formula & case & method & remark & result \\
\hline
solid C8H18S2Te (SMILES CC(C)(C)S[Te]SC(C)(C)C) & molecular crystal, space group C2/c, Z = 2 in the primitive cell & PBE0-D4//rev-vdW-DF2 & the same calculation in rev-vdW-DF2 missed its lab check on differences between like compounds & E$_{sub}$ (no ZPE or thermal corrections) 95.7 kJ/mol; sublimation enthalpy ΔH$_{sub}$ at 298 K 91.2 kJ/mol; DFT-D4 dispersion term in the electronic sublimation energy 104.6 kJ/mol \\
solid Ti(C15H39N4Si3)(NHtBu) (C15H39N4Si3 has SMILES C[Si](C)(C)[N-]CCN(CC[N-][Si](C)(C)C)CC[N-][Si](C)(C)C) & molecular crystal, space group Cc, 2 formula units per primitive cell, hypothetical packing copied from the Zr analogue, an ordered model of a disordered crystal & PBE0-D4//rev-vdW-DF2 & the same calculation in rev-vdW-DF2 missed its lab check on differences between like compounds & E$_{sub}$ (no ZPE or thermal corrections) 115.2 kJ/mol; sublimation enthalpy ΔH$_{sub}$ at 298 K 112.6 kJ/mol; DFT-D4 dispersion term in the electronic sublimation energy 138.9 kJ/mol \\
solid Fe(C8H10O4)(CO)3 (C8H10O4 has SMILES C=C(C(=C)C(=O)OC)C(=O)OC) & molecular crystal, space group P21/c, Z = 4 in the primitive cell & rev-vdW-DF2 & this method missed its lab check on differences between like compounds; this functional's sublimation energies depend on the pseudopotentials & E$_{sub}$ (no ZPE or thermal corrections) 113.8 kJ/mol; sublimation enthalpy ΔH$_{sub}$ at 298 K 107.6 kJ/mol; ΔE (crystal → unrelaxed gas-phase molecules) 119.0 kJ/mol; ΔE$_{relax}$ (isolated molecule, crystal geometry → optimized geometry) -5.2 kJ/mol \\
solid Cr(C4H7)(C5H5)(CO)2 (C4H7 has SMILES C=C([CH2-])C) & molecular crystal, space group P21/c, 4 formula units per primitive cell & rev-vdW-DF2 & this method missed its lab check on differences between like compounds; this functional's sublimation energies depend on the pseudopotentials & E$_{sub}$ (no ZPE or thermal corrections) 101.0 kJ/mol; sublimation enthalpy ΔH$_{sub}$ at 298 K 94.8 kJ/mol; ΔE (crystal → unrelaxed gas-phase molecules) 103.6 kJ/mol; ΔE$_{relax}$ (isolated molecule, crystal geometry → optimized geometry) -2.6 kJ/mol \\
solid Fe(C8H7)(C5H5) (C8H7 has SMILES CC#Cc1ccc[cH-]1) & molecular crystal, space group P-1, 4 formula units per primitive cell & rev-vdW-DF2 & this method missed its lab check on differences between like compounds; this functional's sublimation energies depend on the pseudopotentials & E$_{sub}$ (no ZPE or thermal corrections) 101.3 kJ/mol; sublimation enthalpy ΔH$_{sub}$ at 298 K 95.3 kJ/mol; ΔE (crystal → unrelaxed gas-phase molecules) 103.2 kJ/mol; ΔE$_{relax}$ (isolated molecule, crystal geometry → optimized geometry) -2.0 kJ/mol \\
solid C2H9B3Cl2N4 (SMILES CN(C)B1NB(Cl)NB(Cl)N1) & molecular crystal, space group P$\bar{1}$, Z = 4 in the primitive cell & PBE0-D4//rev-vdW-DF2 & the same calculation in rev-vdW-DF2 missed its lab check on differences between like compounds & E$_{sub}$ (no ZPE or thermal corrections) 90.1 kJ/mol; sublimation enthalpy ΔH$_{sub}$ at 298 K 84.7 kJ/mol; DFT-D4 dispersion term in the electronic sublimation energy 86.9 kJ/mol \\
solid Dy(C5Me5)2(C5HMe4) (C5HMe4 has SMILES Cc1c(C)c(C)[cH-]c1C) & molecular crystal, space group P$\bar{1}$, Z = 4 in the primitive cell & rev-vdW-DF2 & this method missed its lab check on differences between like compounds; this functional's sublimation energies depend on the pseudopotentials & E$_{sub}$ (no ZPE or thermal corrections) 158.8 kJ/mol; heat of sublimation at 298 K (approximated as static energy − 2RT) 153.8 kJ/mol; ΔE (crystal → unrelaxed gas-phase molecules) 167.6 kJ/mol; ΔE$_{relax}$ (isolated molecule, crystal geometry → optimized geometry) -8.8 kJ/mol \\
solid Ce(C13H28N3)3 (C13H28N3 has SMILES CC(C)N=C([N-]C(C)C)N(C(C)C)C(C)C) & molecular crystal, space group P21/c, Z = 4 in the primitive cell & rev-vdW-DF2 & this method missed its lab check on differences between like compounds; this functional's sublimation energies depend on the pseudopotentials & E$_{sub}$ (no ZPE or thermal corrections) 184.4 kJ/mol; heat of sublimation at 298 K (approximated as static energy − 2RT) 179.4 kJ/mol; ΔE (crystal → unrelaxed gas-phase molecules) 195.2 kJ/mol; ΔE$_{relax}$ (isolated molecule, crystal geometry → optimized geometry) -10.8 kJ/mol \\
solid Hf(C15H39N4Si3)(NHtBu) (C15H39N4Si3 has SMILES C[Si](C)(C)[N-]CCN(CC[N-][Si](C)(C)C)CC[N-][Si](C)(C)C) & molecular crystal, space group Cc, 2 formula units per primitive cell, hypothetical packing copied from the Zr analogue, an ordered model of a disordered crystal & rev-vdW-DF2 & this method missed its lab check on differences between like compounds; this functional's sublimation energies depend on the pseudopotentials & E$_{sub}$ (no ZPE or thermal corrections) 140.8 kJ/mol; sublimation enthalpy ΔH$_{sub}$ at 298 K 138.3 kJ/mol; ΔE (crystal → unrelaxed gas-phase molecules) 148.1 kJ/mol; ΔE$_{relax}$ (isolated molecule, crystal geometry → optimized geometry) -7.3 kJ/mol \\
solid La(C2H12B2N)3(thf) (C2H12B2N has SMILES [BH3-][N+]([BH3-])(C)C) & molecular crystal, space group Pca21, 8 formula units per primitive cell, hypothetical packing copied from the Nd analogue, an ordered model of a disordered crystal & r2SCAN-D4//rev-vdW-DF2 & the same calculation in rev-vdW-DF2 missed its lab check on differences between like compounds & E$_{sub}$ (no ZPE or thermal corrections) 117.7 kJ/mol; heat of sublimation at 298 K (approximated as static energy − 2RT) 112.8 kJ/mol; DFT-D4 dispersion term in the electronic sublimation energy 80.9 kJ/mol \\
sublimation Ga2(C4H11OSi)2(CH2SiMe3)4(s) → Ga2(C4H11OSi)2(CH2SiMe3)4(g) (C4H11OSi has SMILES C[Si](C)(C)C[O-], CH2SiMe3 has SMILES C[Si](C)(C)[CH2-]) & molecular crystal, space group P$\bar{1}$, Z = 2 in the primitive cell & r2SCAN+rVV10//rev-vdW-DF2 & the same calculation in rev-vdW-DF2 missed its lab check on differences between like compounds & E$_{sub}$ (no ZPE or thermal corrections) 163.1 kJ/mol; sublimation enthalpy ΔH$_{sub}$ at 298 K 159.5 kJ/mol \\
solid Ho(C5H4SiMe3)3 (C5H4SiMe3 has SMILES C[Si](C)(C)c1cc[cH-]c1) & molecular lattice, primitive orthorhombic, sp. gr. Pbca, Z = 8 & PBE0-D4//rev-vdW-DF2 & the same calculation in rev-vdW-DF2 missed its lab check on differences between like compounds & E$_{sub}$ (no ZPE or thermal corrections) 132.9 kJ/mol; heat of sublimation at 298 K (approximated as static energy − 2RT) 127.9 kJ/mol; DFT-D4 dispersion term in the electronic sublimation energy 154.9 kJ/mol \\
solid Al(C5Me5)2H & molecular lattice, primitive orthorhombic, sp. gr. Pbca, Z = 8 & r2SCAN-D4//rev-vdW-DF2 & the same calculation in rev-vdW-DF2 missed its lab check on differences between like compounds & E$_{sub}$ (no ZPE or thermal corrections) 101.1 kJ/mol; heat of sublimation at 298 K (approximated as static energy − 2RT) 96.2 kJ/mol; DFT-D4 dispersion term in the electronic sublimation energy 71.4 kJ/mol \\
solid Bi(C5H9O)3 (C5H9O has SMILES CC(C)=CC[O-]) & molecules joined by long bonds, space group P21/c, 4 formula units per primitive cell & r2SCAN+rVV10//rev-vdW-DF2 & the same calculation in rev-vdW-DF2 missed its lab check on differences between like compounds; the crystal's bond lengths may be wrong, to judge by measurements & E$_{sub}$ (no ZPE or thermal corrections) 193.3 kJ/mol; heat of sublimation at 298 K (approximated as static energy − 2RT) 188.3 kJ/mol \\
solid Lu(C13H28N3)(C5H5)2 (C13H28N3 has SMILES CC(C)N=C([N-]C(C)C)N(C(C)C)C(C)C) & molecular crystal, space group P21/c, 4 formula units per primitive cell, hypothetical packing copied from the Y analogue & rev-vdW-DF2 & this method missed its lab check on differences between like compounds; this functional's sublimation energies depend on the pseudopotentials & E$_{sub}$ (no ZPE or thermal corrections) 144.1 kJ/mol; heat of sublimation at 298 K (approximated as static energy − 2RT) 139.1 kJ/mol; ΔE (crystal → unrelaxed gas-phase molecules) 149.2 kJ/mol; ΔE$_{relax}$ (isolated molecule, crystal geometry → optimized geometry) -5.1 kJ/mol \\
solid Hf(C5H15N2Si)3Cl (C5H15N2Si has SMILES CN(C)[N-][Si](C)(C)C) & hypothetical molecular crystal, P21/c, primitive cell containing 4 f.u., structure prototype: the Zr analog & PBE0-D4//rev-vdW-DF2 & the same calculation in rev-vdW-DF2 missed its lab check on differences between like compounds & E$_{sub}$ (no ZPE or thermal corrections) 120.6 kJ/mol; heat of sublimation at 298 K (approximated as static energy − 2RT) 115.7 kJ/mol; DFT-D4 dispersion term in the electronic sublimation energy 123.0 kJ/mol \\
solid La(thd)3(C7H10N2) (C7H10N2 has SMILES CN(C)c1ccncc1) & molecular crystal, space group P21, 2 formula units per primitive cell, hypothetical packing copied from the Sm analogue & r2SCAN+rVV10//rev-vdW-DF2 & the same calculation in rev-vdW-DF2 missed its lab check on differences between like compounds & E$_{sub}$ (no ZPE or thermal corrections) 228.2 kJ/mol; heat of sublimation at 298 K (approximated as static energy − 2RT) 223.2 kJ/mol \\
solid Zr(C12H28N2Si2)2 (C12H28N2Si2 has SMILES C[Si](C)(C)[N-]C1CCCCC1[N-][Si](C)(C)C) & molecular crystal, P31, Z = 3 (primitive cell) & r2SCAN+rVV10//rev-vdW-DF2 & the same calculation in rev-vdW-DF2 missed its lab check on differences between like compounds & E$_{sub}$ (no ZPE or thermal corrections) 146.1 kJ/mol; heat of sublimation at 298 K (approximated as static energy − 2RT) 141.2 kJ/mol \\
sublimation Ga2(C5H9O2)2(C4H9)4(s) → Ga2(C5H9O2)2(C4H9)4(g) (C5H9O2 has SMILES [O-]CC1CCCO1, C4H9 has SMILES [CH2-]C(C)C) & 1-formula-unit primitive cell of a hypothetical P$\bar{1}$ molecular crystal, packed as in the analogous Al compound & r2SCAN+rVV10//rev-vdW-DF2 & the same calculation in rev-vdW-DF2 missed its lab check on differences between like compounds & E$_{sub}$ (no ZPE or thermal corrections) 174.1 kJ/mol; sublimation enthalpy ΔH$_{sub}$ at 298 K 171.5 kJ/mol \\
solid C10H20ClN2Sb (SMILES CC(C)(C)[N]1C=C[N](C(C)(C)C)[Sb]1[Cl]) & molecular lattice, primitive orthorhombic, sp. gr. Pbca, Z = 8 & PBE0-D4//rev-vdW-DF2 & the same calculation in rev-vdW-DF2 missed its lab check on differences between like compounds; the crystal's bond lengths may be wrong, to judge by measurements; the molecule's bonding changes as it leaves the crystal & E$_{sub}$ (no ZPE or thermal corrections) 102.0 kJ/mol; sublimation enthalpy ΔH$_{sub}$ at 298 K 96.5 kJ/mol; DFT-D4 dispersion term in the electronic sublimation energy 101.3 kJ/mol \\
MnSn(CO)$_{5}$Cl$_{3}$ crystal & molecular crystal, space group P21/c, Z = 8 in the primitive cell & rev-vdW-DF2 & this method missed its lab check on differences between like compounds; this functional's sublimation energies depend on the pseudopotentials & E$_{sub}$ (no ZPE or thermal corrections) 99.9 kJ/mol; sublimation enthalpy ΔH$_{sub}$ at 298 K 94.1 kJ/mol; ΔE (crystal → unrelaxed gas-phase molecules) 103.4 kJ/mol; ΔE$_{relax}$ (isolated molecule, crystal geometry → optimized geometry) -3.5 kJ/mol \\
solid Tl(diglyme)(hfac) & molecular crystal, space group Pnma, Z = 4 & r2SCAN-D4//rev-vdW-DF2 & the same calculation in rev-vdW-DF2 missed its lab check on differences between like compounds & E$_{sub}$ (no ZPE or thermal corrections) 121.1 kJ/mol; sublimation enthalpy ΔH$_{sub}$ at 298 K 116.5 kJ/mol; DFT-D4 dispersion term in the electronic sublimation energy 68.8 kJ/mol \\
sublimation Ga2(C7H16NO2)2(Me)4(s) → Ga2(C7H16NO2)2(Me)4(g) (C7H16NO2 has SMILES COCCNCC(C)(C)[O-]) & hypothetical molecular crystal, P$\bar{1}$, primitive cell containing 2 f.u., structure prototype: the Al analog & r2SCAN+rVV10//rev-vdW-DF2 & the same calculation in rev-vdW-DF2 missed its lab check on differences between like compounds & E$_{sub}$ (no ZPE or thermal corrections) 155.2 kJ/mol; heat of sublimation at 298 K (approximated as static energy − 2RT) 150.3 kJ/mol \\
solid C24H54Ge3O3 (SMILES C[C](C)(C)[Ge]1([C](C)(C)C)[O][Ge]([C](C)(C)C)([C](C)(C)C)[O][Ge]([C](C)(C)C)([C](C)(C)C)[O]1) & hypothetical molecular crystal, R$\bar{3}$c, primitive cell containing 2 f.u., structure prototype: the Si analog & rev-vdW-DF2 & this method missed its lab check on differences between like compounds; this functional's sublimation energies depend on the pseudopotentials & E$_{sub}$ (no ZPE or thermal corrections) 152.5 kJ/mol; heat of sublimation at 298 K (approximated as static energy − 2RT) 147.6 kJ/mol; ΔE (crystal → unrelaxed gas-phase molecules) 156.8 kJ/mol; ΔE$_{relax}$ (isolated molecule, crystal geometry → optimized geometry) -4.3 kJ/mol \\